{"formula": "Pt4AgZn5(101) slab", "sg": "P4/mmm", "case": "thickness t = 8.4 Å", "xc": "DFT-HSE06", "density of states within about 0.2 eV of the Fermi level [states/eV per atom]": 0.242}
{"formula": "MoCrAs3P", "sg": "Cm", "xc": "DFT-r2SCAN", "density [g/cm³]": 7.257, "mean distance to the nearest neighbour [Å]": 2.444, "lattice constant a [Å]": 8.810, "lattice constant b [Å]": 3.231, "lattice constant c [Å]": 7.506, "β of the conventional cell [°]": 120.1}
{"formula": "In2Ga4Te3S3", "case": "Bi_Te defect (next to 3 Ga) in a sheet, 1 of 9 replaced", "xc": "DFT-r2SCAN", "computed widest gap near the Fermi level [eV]": 1.234, "computed gap between filled and empty levels [eV]": 0.000}
{"formula": "BNbO4", "sg": "F-43m", "case": "F_O defect, 1 of 16 replaced", "xc": "DFT-PBEsol", "net spin moment of the cell [μB]": 1, "largest spin moment on one atom [μB]": 0.135}
{"formula": "Y2OS2(001) slab", "sg": "P21/c", "case": "thickness t = 13.4 Å", "xc": "DFT-r2SCAN", "surface energy [J/m²]": 0.9}
{"formula": "Zn2CdBeS2Te2", "sg": "Pm", "xc": "PBE0", "remark": "doubtful: it includes the strain energy of another functional's geometry", "energy of mixing from Cd3BeS2Te2 and Zn3BeS2Te2 in the Pm structure [meV/atom]": -2.028}
{"formula": "MgIrCoAl", "sg": "F-43m", "xc": "PBEsol+SOC", "density of states within about 0.4 eV of the Fermi level [states/eV per atom]": 0.796}
{"formula": "niobium diarsenide (NbAs2)", "sg": "C2/m", "case": "(100) slab, thickness t = 4.1 Å", "xc": "DFT-r2SCAN", "mean distance to the nearest neighbour [Å]": 2.554, "distance between the film's outermost nuclei [Å]": 3.277, "shortest distance between two atoms [Å]": 2.526}